formula  case  method  remark  mean energy of the lowest Ce f level in the conduction band (above the valence band edge) [eV]  bottom of the lowest Ce f level in the conduction band (above the valence band edge) [eV]  top of the lowest Ce f level in the conduction band (above the valence band edge) [eV]  filling of the lowest Ce f level in the conduction band [%]  share on Ce of the lowest Ce f level in the conduction band [%]
Zn2SnO4 (P4122) with Ce on 6.25% of the Sn sites (7.7×10²⁰ cm⁻³)  periodic array of neutral dopants, at the undoped r2SCAN lattice, no spin-orbit coupling  r2SCAN  not checked against measurements  2.24  2.24  2.24  0.0  99